1. silicon monotelluride, 2D sheet: r2SCAN+D3(BJ)-ATM calculated widest band gap in the vicinity of the Fermi level 0.767 eV, calculated E_gap (HOMO-LUMO) 0.767 eV
2. PdNi₂Au₃Sn₆(101̄0) slab (P3̄m1, #164), film thickness 7.1 Å: r²SCAN DOS near EF (about ±0.2 eV) 0.529 states/eV per atom
3. Fe₇Ni (P4/mmm, #123): WC DOS near EF (about ±0.4 eV) 1.070 states/eV per atom, degree of spin polarisation around EF -4.20 %, largest on-site spin moment 2.438 Bohr magnetons
4. LaCo2 (P6/mmm), (11-20) surface, 3.9 Å film: AM05 work function φ 3.06 eV